- Mn1 O4 Ti1 (space group P2$_1$/c), ε$_{biax}$ = -1% in the (001) plane: r²SCAN m$_e$* 0.63 m0
- O7 Pb2 Sr3 (space group I4/mmm): LAK m$_e$* 0.31 m0
- Cd1 Ir7 (space group Fm-3m): SCAN calculated VBM–CBM gap 0.00 eV
- C1 Sr3 (space group Cmme), under 2 GPa pressure: optB88-vdW N(E) within ~0.2 eV of E$_F$ 1.001 states/eV per atom
- H1 Li1 Te1 (space group Pmc2$_1$), ε$_{biax}$ = +2.25% in the (100) plane: MACE-MPA-0 (machine-learned potential) strain energy 1.311 meV atom⁻¹, mean biaxial stress (tension positive) 0.358 GPa
- F11 O5 Sb7 (space group C2): PBEsol (remark: doubtful) orientationally averaged effective hole mass (harmonic average) 3.529 m0
- Ir2 Ta3 (space group P4/mmm): r²SCAN cell volume per atom 16.4 Å³ per atom
- Au1 Ba2 S6 Sc1 (space group Fm-3m): r²SCAN cell volume per atom 24.0 Å³ per atom
- S1 Se2 Te1 Zn4 (space group R3m): PET-MAD-S 1.6 (machine-learned potential) cell volume per atom 23.3 Å³ per atom
- C3 Ge1 Pb8 (space group P3m1), ε$_{biax}$ = +0.5% in the (0001) plane: HSE06 N(E) within ~0.4 eV of E$_F$ 0.332 states/eV per atom
- As2 Ba2 Cu1 Ni1 (space group P-6m2), lattice parameters set to Sr$_2$NiCuAs$_2$ values: rMS-RPBEl N(E) within ~0.2 eV of E$_F$ 0.569 states/eV per atom
- Al2 Au2 C3 (space group R3m), under 3 GPa pressure: r²SCAN N(E) within ~0.2 eV of E$_F$ 0.380 states/eV per atom
- CsIF6 (space group R-3m): HSE06 calculated VBM–CBM gap 5.20 eV
- Fe1 Ru1 Si1 Zr1 (space group F-43m): optPBE-vdW isotropic shear modulus μ (Hill approximation) 90.83 GPa, aggregate Young's modulus Y (VRH) 237.0 GPa, elastic constant C$_{11}$ 355.2 GPa, elastic constant C$_{12}$ 126.0 GPa, elastic constant C$_{44}$ 77.73 GPa
- ZrRu2N (space group P4/nmm): HSE12s calculated VBM–CBM gap 0.00 eV
- Pt2 Si4 Zr3 (space group C2/m), (010)-plane biaxial strain: +1.5%, cell clamped out of plane: LDA calculated VBM–CBM gap 0.00 eV